Calculated properties

Task: estimate the r²SCAN result for GaY₃O₆ (space group No. 36) (external pressure of 2.5 GPa).
Answer: volume 13 Å³ per atom